First-principles data

| crystal | symmetry | system | theory | computed electronic band gap [eV] | experiment |
|---|---|---|---|---|---|
| CsBaI3 | Pnma | -1.5% uniaxial strain along [001] | HSE06@PBE | 4.71 | - |
| ordered Sc0.5Al0.5N | Pna21, No. 33 | - | PBE | 3.01 | - |
| Hf2ZrTiO8 | Cm | - | PBE | 2.90 | - |
| Hf2PbBaO6 | P4/mmm, No. 123 | +0.8% (001) biaxial strain | PBEsol | 3.33 | - |
| RbKH4N2 | Pm | +1.5% uniaxial strain along [100] | HSE06 | 3.68 | - |
| Suzuki phase MgLi6F8 | - | -1% (110) biaxial strain | PBEsol+D3 | 8.41 | - |
| Ca3SnI8 | P3m1 | - | HSE06@PBE | 2.73 | - |
| ordered HfSn0.5Si0.5O4 | I-4m2, No. 119 | +1% (001) biaxial strain | r2SCAN+rVV10 | 4.24 | - |
| zinc-blende gallium(III) phosphide | F-43m, No. 216 | - | HSE06@PBE | 2.25 | band gap 2.26 eV (approximate) |
| t-hafnia | - | - | PW91 | 4.65 | HfO2 (monoclinic, P21/c): band gap 5.8 eV |
| LiBaP | P-62m | +0.8% biaxial strain in the (0001) plane | HSE06 | 1.38 | - |
| PbAg2PBr | Cmmm, No. 65 | - | SCAN | 0.00 | - |